- 1T-silicon ditelluride (01-13) surface: r²SCAN+rVV10 work function 4.9 eV
- Al3Zr3N in Fd-3m, #227: r2SCAN meta-GGA modulus of rigidity 95 GPa, elastic modulus (E) 233 GPa
- NaGaGe2O6 in C2/c, (100) surface: r2SCAN meta-GGA surface formation energy 0.9 J m-2
- CrVO4-type ferric orthophosphate (112) surface: r2SCAN meta-GGA surface formation energy 0.5 J m-2
- Y4Ge3 in I-43d, #220: RPBE (remark: −0.78 eV and −0.92 eV on other faces) adsorption energy of atomic hydrogen at the GGA-RPBE level -0.52 eV
- Cu in Fm-3m, (100) surface: r2SCAN meta-GGA surface formation energy 1.8 J m-2 [experiment: surface energy = 1.7 J/m² (single crystal, (100) face, 300 K)]
- TlCdZr2 in Cmmm, #65: r2SCAN meta-GGA (remark: 64% if the elements aren't told apart) Wulff area fraction of the main facet family 32 %
- AlCuPt2 in P4/mmm, #123: r2SCAN meta-GGA theoretical density 14.51 g cm⁻³, E_hull (compound itself excluded from the hull) 12 meV/atom, cohesive energy of the solid 5.46 eV atom⁻¹, D(E_F) 0.18 per eV per atom
- Ag3BiTe4 in R3m: r²SCAN+rVV10 volume 31 Å³ per atom
- AlGeO3 in P-31m, #162: DFT (PBEsol) (remark: with most of the surface rearranged) weighted surface energy γ̄ (Wulff shape) 1.36 J m-2, Wulff area fraction of the main facet family 35 %, flatness of the minimum-surface-energy crystal shape 1.09, Wulff shape elongation 1, sphericity of the equilibrium crystal shape 0.97, formation energy of a 5 nm nanoparticle -2.194 eV atom⁻¹
- V2Ba2O5 in P4/mmm, #123: r2SCAN meta-GGA largest site-resolved magnetic moment 1.27 Bohr magnetons, saturation magnetization 0.00 T, magnitude of the spin polarization at the Fermi level 0.00 %, energy of the lowest non-ferromagnetic order relative to the ferromagnetic state -39 meV per magnetic atom
- LiSrBi in Pnma, (101) surface: r2SCAN meta-GGA surface formation energy 0.6 J m-2